Simulation summary

CaRhP (space group P$\bar{6}$m2, No. 187) / OFR2 / average v$_F$: 4.782 10⁵ m/s
Rb2MgSiTe4 (space group I-42m) / HSE / D$_{calc}$: 4.254 g/cm^3 / average nearest-neighbor distance ⟨d$_{NN}$⟩: 2.838 Å / a: 8.922 Å / c-axis lattice parameter: 7.197 Å / average distance from the Te site to its first coordination shell: 2.534 Å